Compound  Symmetry  System  Method  Interatomic distance of the most elongated Ga-P neighbor pair at 12.5% strain in tension [Å]  Interatomic distance of the most elongated Ga-P neighbor pair at 15% strain in tension [Å]  Interatomic distance of the most elongated Ga-P neighbor pair at 16.2% strain in tension [Å]  Interatomic distance of the most elongated Ga-P neighbor pair at 17.5% strain in tension [Å]
GaP  P63mc  wurtzite structure, in tension along [0001], other stresses relaxed  DFT (r2SCAN)  2.646  2.736  2.786  2.840